Task: estimate the CHGNet 0.3.0 (machine-learned potential) result for sellaite (MgF2) (-3% biaxial strain in the (001) plane, other dimensions held).
Answer: strain energy per atom 12.85 meV per atom and mean biaxial stress (tension positive) -6.678 GPa